| formula | space group | system | method | remark | result |
|---|---|---|---|---|---|
| free-standing HfO2 slab (parent phase: non-polar orthorhombic Pbcn, orientation: (101), cation layers: 8) | - | Miller indices referred to a 4.9 × 5.7 × 5.2 Å cell, 2 H2O adsorbed per 41 Å² surface cell on each side | PBEsol on r2SCAN+rVV10 geometries | not checked against measurements | energy relative to the bulk monoclinic (P21/c) phase and free H2O at 0 K 224.5 meV per cation; energy of the crystal that it was cut from relative to the bulk monoclinic (P21/c) phase 133.1 meV per cation |
| α-cristobalite SiO2(101) with 4.9 single silanols per nm² | - | band of the Si-O stretch of O bonded to Si and Zn (one mode per cell) at the reacting site after the step O-SiMe3* + ZnEt2 → O-ZnEt* + SiMe3Et (earlier: SiMe3(NMe2) binds at O-H and loses NMe2 as HNMe2), 1.6 nm² cell | rev-vdW-DF2 | the product may have lower forms | mean length of the stretching bonds 1.595 Å |
| MgSe4Zn3 | P-43m | Nb incorporated on the Mg sublattice (NbMg), ordered phase of the alloy | hybrid DFT (HSE06) | - | lowest stable charge 0.00 e |
| AlRh | Pm-3m | helium trapped by the rhodium vacancy | RPBE on rescaled r2SCAN geometries | not checked against measurements | log10 of the vacancies per host atom needed to trap half of the He (100 °C) -51.0; log10 of the vacancies per host atom needed to trap half of the He (400 °C) -27.9; log10 of the vacancies per host atom needed to trap half of the He (800 °C) -17.2 |